DFT results

At the r²SCAN+rVV10 level, the band of the antisymmetric Hf-Cl stretch of Cl bonded to Hf (2 modes per cell) at the reacting site after the step O-H* + HfCl4 → O-HfCl3* + HCl on dried amorphous SiO2, with strained, exposed Si and 1.4 free OH per nm² (1.5 nm² cell) (remark: not checked against measurements; one small patch, and a learned potential made the glass; the product may have lower forms) shows an infrared intensity (per cell, field normal to the surface) of 57 km/mol.
At the DFT-HSE06 level, Ti on Si's site in diamond cubic Si (space group Fd-3m) (charge -1, spin 1/2, about D2d symmetry, nucleus: Si with 4 Si at 2.34 to 2.36 Å, 5.98 Å from the atom with the most spin, mean of 8 alike) (remark: sensitive to the k-mesh; the isotropic part lacks core polarization) shows an isotropic ²⁹Si hyperfine coupling a of 1.06 MHz and an axial ²⁹Si hyperfine coupling b (A∥ = a + 2b) of -0.10 MHz.
At the ωB97M-V//ωB97X-D3(BJ) level, the gas-phase dissociative ionization e⁻ + BF3(SMe2) → BF3⁺ + Me2S + 2 e⁻ (remark: not checked against measurements; unsure, as CCSD(T) disagrees) shows a thermochemical threshold energy at 0 K of 15.63 eV.
According to r²SCAN+rVV10, the reaction Si-H + H2O → Si-OH + H2 of one molecule with one Si-H bond in amorphous SiN:H network in which H makes up 20% of the atoms (Si44N62H26 cell) (at one 1.48 Å bond picked as typical, with the attacked Si bonded to H at 1.48, N at 1.73, N at 1.74 and N at 1.81 Å, and the leaving H to 1 Si, with the molecule beside it, before it reacts) (remark: the glass is a bond-switching model) has a distance from the attacked Si to the leaving H of 1.49 Å, a distance from the attacked Si to the molecule's O of 3.42 Å, a distance from the molecule's O to the transferred H of 0.97 Å and a distance from the leaving H to the transferred H of 2.02 Å.